Calculated properties

Within HSE06 ΔSCF on r2SCAN+rVV10 geometries, a Si atom (in C2H8NOSi; bonded to H, O and N, and to O of the surface) of the adsorbed product of the step O-SiH(NMe2)2* + H2O → O-SiH(NMe2)(OH)* + HNMe2 (earlier: SiH(NMe2)3 binds at O-H and loses NMe2 as HNMe2) on (101) face of alpha-cristobalite SiO2 carrying 4.9 hydroxyls per square nanometre as single silanols (surface coverage 0.61 nm⁻²) (remark: not checked against measurements; the product may have lower forms) is found to have a core-level Si 2p3/2 binding-energy shift (relative to Si bonded to H and 3 N in gaseous SiH(NMe2)3) of 1.41 eV.
Within r2SCAN ΔSCF on r2SCAN+rVV10 geometries, a Si atom (in Br2Si; bonded to 2 Br, and to O and Ru of the surface) of reacted SiBr4 (split into Br2Si (on O and Ru) and 2 × Br (on Ru)) on (0001) face of ruthenium with 25% of its hcp hollows filled by oxygen in a 2×2 superstructure (surface coverage 0.99 nm⁻²) (remark: not checked against measurements; other products may be lower) is found to have a core-level Si 2p3/2 binding-energy shift (relative to Si bonded to 4 Br in gaseous SiBr4, after adding the adsorbate-free surface's work function) of -4.02 eV, an initial-state part of the Si 2p3/2 shift (relative to Si bonded to 4 Br in gaseous SiBr4, after adding the adsorbate-free surface's work function) of -1.69 eV and a final-state (screening) part of the Si 2p3/2 shift (relative to Si bonded to 4 Br in gaseous SiBr4, after adding the adsorbate-free surface's work function) of -2.33 eV.
A Si atom (bonded to 2 H and 2 I, and to O of the surface) of intact adsorbed SiH2I2 on clean α-Al2O3(0001) surface (surface coverage 0.73 nm⁻²) was studied in r2SCAN ΔSCF on r2SCAN+rVV10 geometries (remark: not checked against measurements; at best metastable, as a reacted form is lower), where its core-level Si 2p3/2 binding-energy shift (relative to Si bonded to 2 H and 2 I in gaseous SiH2I2) equals -0.19 eV, its initial-state part of the Si 2p3/2 shift (relative to Si bonded to 2 H and 2 I in gaseous SiH2I2) equals 1.00 eV and its final-state (screening) part of the Si 2p3/2 shift (relative to Si bonded to 2 H and 2 I in gaseous SiH2I2) equals -1.19 eV.